Computed values

Crystal & Space group & Method & Result \\
\hline
Cs2NaAlSb2 & Ibam & r2SCAN+rVV10 & mean Bader charge (Cs) 0.69 e; mean Bader charge (Na) 0.79 e; mean Bader charge (Al) 1.59 e; mean Bader charge (Sb) -1.88 e \\
TlLaGeS4 & P21/m & r2SCAN+rVV10 & electron mass (along b) 0.50 m_e; electron mass (at 9° from [10−1]) 0.64 m_e; electron mass (at 6° from [101]) 1.2 m_e \\
orthorhombic Zn$_{4}$Cu$_{5}$Sr$_{2}$ & Fmmm & r2SCAN & elastic constant (C44) 30.4 GPa; elastic constant (C55) 49.5 GPa; elastic constant (C66) 27.8 GPa \\
orthorhombic Zn$_{5}$Cu$_{5}$Mg$_{2}$ & Pmmm & r2SCAN & electrons per atom (filled shells, Cu 3d) 9.8; band centre from the Fermi level (filled shells, Cu 3d) -3.27 eV; electrons per atom (filled shells, Zn 3d) 10; band centre from the Fermi level (filled shells, Zn 3d) -7.71 eV \\
C₇H₉CoNO₇ & P1̄, No. 2 & r2SCAN+U+rVV10 & elastic constant (C45) -0.2 GPa; elastic constant (C46) -2.7 GPa; elastic constant (C56) 0.4 GPa \\
rhombohedral PdCo$_{2}$NiTe$_{6}$ & R3 & r2SCAN & magnetisation 0.088 T; spin polarisation at Fermi level 0.0 % \\
monoclinic CuKSbBr$_{6}$ & C2 & r2SCAN+rVV10 shifted to the HSE06 gap & computed onset above band gap 0.11 eV; onset of direct absorption at 10 per μm 3.98 eV; direct absorption at 589 nm 1.9 per μm; efficiency of an ideal solar cell 0.5 μm thick by direct absorption 21.9 % \\
FrNa4Hg3F12 & Im-3 & HSE06 & computed band gap 0.0 eV \\
monoclinic C$_{4}$H$_{10}$Cl$_{4}$S$_{2}$Te & P2$_{1}$ & r2SCAN+rVV10 shifted to the HSE06 gap & onset of direct absorption at 1 per μm 3.14 eV; computed onset above band gap 0.01 eV; onset of direct absorption at 10 per μm 3.19 eV; direct absorption at 589 nm 0.00 per μm; efficiency of an ideal solar cell 0.5 μm thick by direct absorption 3.1 % \\
monoclinic Zn$_{2}$CuPd$_{8}$ & C2/m & r2SCAN & nearest neighbours (Pd–Zn) 2.60 Å; nearest neighbours (Pd–Cu) 2.62 Å \\
orthorhombic Sc$_{3}$BBi & Cmmm & r2SCAN & nearest neighbours (Sc–B) 2.32 Å; nearest neighbours (Sc–Bi) 3.23 Å \\
tetragonal SnNiMg & P4/nmm & HSE06 & computed band gap 0.0 eV \\
tetragonal zinc sulfate & I$\bar{4}$ & r2SCAN & hole mass (in the ab plane) 4.9 m_e; hole mass (along c) 7.5 m_e \\
monoclinic AgDyRaS$_{3}$ & C2/m & r2SCAN+rVV10 & nearest neighbours (Ag–S) 2.60 Å; nearest neighbours (Dy–S) 2.75 Å; nearest neighbours (Ra–S) 3.11 Å \\
tetragonal Al$_{4}$RuSc$_{2}$Ge$_{2}$ & I4/mmm & r2SCAN & resistivity times mean free path along worst axis 22.9 ×10⁻¹⁶ Ω m² \\
orthorhombic BiY$_{4}$Se$_{2}$ & Cmcm & r2SCAN+rVV10 & nearest neighbours (Y–Se) 2.76 Å; nearest neighbours (Y–Bi) 3.10 Å \\